DFT results

Formula	Symmetry	Method	Result
Al1 Lu1 Si2	P-3m1	r2SCAN	average DOS within approximately ±0.2 eV of the Fermi level 0.244 states/eV per atom; arithmetic mean of the Voigt and Reuss shear moduli 41.99 GPa; Young's modulus (Voigt–Reuss–Hill average) 108.7 GPa; C11 153.6 GPa; C12 83.31 GPa; C13 51.65 GPa
Al2 Ni1 Ru1	P4/mmm	v2-sregTM	average DOS within approximately ±0.2 eV of the Fermi level 0.224 states/eV per atom; average Fermi velocity 6.324 10⁵ m/s